crystal	symmetry	system	theory	remark	result
AgAuF3	Pmmn, orthorhombic	197Au Mössbauer parameters	DFT (r2SCAN)	-	quadrupole splitting (Au) -1.04 mm/s; field gradient Vzz (Au) -9.81 ×10²¹ V/m²; field gradient's asymmetry (Au) 0.08
SrMgPt	Pnma, orthorhombic	-	DFT (r2SCAN)	-	field gradient's asymmetry (Mg) 0.29
CaAu	Cmcm, orthorhombic	-	DFT (r2SCAN)	-	quadrupole coupling size (Au) 187 MHz; highest NQR line (Au) 97.9 MHz
Ca4SbAsO	I4mm, tetragonal	-	r2SCAN with spin–orbit coupling	-	undoped conductivity over relaxation time (600 K) 5.7e-06 ×10¹⁸ per Ω m s
BaSrOTe	P4/nmm	-	r2SCAN with spin–orbit coupling	-	undoped Seebeck coefficient (900 K) -403 μV/K
Al0.75Ga0.25N/In0.25Al0.75N on GaN(0001)	-	-	HSE06 with spin–orbit coupling	this method failed a lab check: barrier for holes	hole barrier from the first layer into the second -0.101 eV
CaScIrO6	P-31c	-	DFT (r2SCAN)	-	Curie temperature 118 K; spin wave stiffness 100 meV Å²; exchange stiffness 0.68 pJ/m
CrPd4CuGa2	P4/mmm, tetragonal	-	r2SCAN with spin–orbit coupling	-	orbital moments (spins along c, Cr) -0.003 μB; orbital moments (spins along a, Cr) -0.009 μB
SrPd3O4	Pm-3n, cubic	-	HSE06 with spin–orbit coupling	-	undoped Seebeck coefficient with scattering by density of states (300 K) -359 μV/K; undoped Seebeck coefficient with scattering by density of states (600 K) -247 μV/K; undoped Seebeck coefficient with scattering by density of states (900 K) -190 μV/K
Ga2AlAsTe3	Cm, monoclinic	-	r2SCAN+rVV10 and r2SCAN	-	hole polaron mass 0.50 m_e
CaCo2Ga	P6_3/mmc, hexagonal	-	r2SCAN with spin–orbit coupling	-	orbital moments (spins along c, Ga) -0.005 μB; orbital moments (spins along a, Ga) 0.006 μB
CaMnAs2	Fmm2, orthorhombic	-	r2SCAN with spin–orbit coupling	-	orbital moments (spins along b, Mn) 0.018 μB; orbital moments (spins along c, Mn) 0.016 μB